We ran RPBE against the same mixture on Ti3B2C2 (R-3m) (compare: mixture) and found that its ΔE_RPBE vs. competing-phase mixture is 6 meV per atom.
We ran RPBE against the same mixture on SrAg4Sb2 (R-3m) (compare: mixture) and found that its ΔE_RPBE vs. competing-phase mixture is 9 meV per atom.